First-principles data

[RPBE] Ti at the Cu Σ11 (332) symmetric tilt GB with [1-10] tilt axis (fcc), one impurity atom per 1.20 nm² (remark: the same calculation in r2SCAN missed its lab check): segregation energy from a substitutional site in bulk Cu (negative if bound) (most stable site) = -0.23 eV